First-principles data

[OFR2] ordered Ga₀.₅Al₀.₅N (Pmmn), +4.5% shear, axes [010] and [001]: elastic strain energy = 14.55 meV/atom, shear component of the stress tensor = 11.67 GPa
[PET-MAD-S 1.6 (machine-learned potential)] LaBN₂ (R-3m), -1.5% (10-10) biaxial strain: elastic strain energy = 4.315 meV/atom, average in-plane stress (tensile positive) = -2.879 GPa